First-principles data

ruthenium nickel aluminum silicide Ru₂Ni₃AlSi₄ (Cmmm, no. 65) by MACE-MPA-0 (machine-learned potential) (remark: doubtful: the cell and its end members may not have kept one structure) -> energy of mixing from Ru2Ni3Al5 and Ru2Ni3Si5 in the Cmmm structure -36.04 meV/atom
ruthenium nickel aluminum silicide Ru₂Ni₃Al₂Si₃ (Amm2, no. 38) by MACE-MPA-0 (machine-learned potential) (remark: doubtful: the cell and its end members may not have kept one structure) -> energy of mixing from Ru2Ni3Al5 and Ru2Ni3Si5 in the Cmmm structure -47.22 meV/atom